MoV2 [I4_1/amd, tetragonal]; r2SCAN+SOC; density of states within about 0.4 eV of the Fermi level 0.733 states/eV per atom
Ba2Zn3 [P-3m1, trigonal]; mTASK; density of states within about 0.2 eV of the Fermi level 0.539 states/eV per atom
Al3Ga3InP4Sb3 [Cm, monoclinic]; DFT-HSE06; mean distance from Ga to its 4 nearest neighbours 2.506 Å; mean distance from Al to its 4 nearest neighbours 2.499 Å
WTi5N3 [P3m1]; r2SCAN+SOC; volume 12.3 Å³ per atom